| formula | symmetry | method | remark | result |
|---|---|---|---|---|
| cubic Al1 Ni2 V1 | Fm-3m | r2SCAN | doubtful: two programs disagree under PBEsol | refractive index at 589 nm 5.027 |
| hexagonal B1 C1 Cs1 | P63/mmc | LDA | doubtful | refractive index at 589 nm 2.981; refractive index at 193 nm 2.495 |